Simulation summary

We ran r2SCAN on HSE06 geometries on Si on Al's site next to a vacancy of Al in alpha-Al2O3 [R-3c] (charge -1, spin 1/2, about C1 symmetry, nucleus: Al with 6 O at 1.84 to 1.99 Å, 1.99 Å from the atom with the most spin) (remark: the isotropic part lacks core polarization) and found that its isotropic ²⁷Al hyperfine coupling a is -12.3 MHz and its axial ²⁷Al hyperfine coupling b (A∥ = a + 2b) is 0.70 MHz.
We ran DD-PBE0 on HSE06 geometries on the H(i)–Vac(N) complex in aluminum nitride (charge -1, spin 1/2, about C1 symmetry, nucleus: Al with 3 N at 1.90 to 1.94 Å, 3.07 Å from the atom with the most spin) (remark: the isotropic part lacks core polarization) and found that its isotropic ²⁷Al hyperfine coupling a is 199 MHz and its axial ²⁷Al hyperfine coupling b (A∥ = a + 2b) is 16.1 MHz.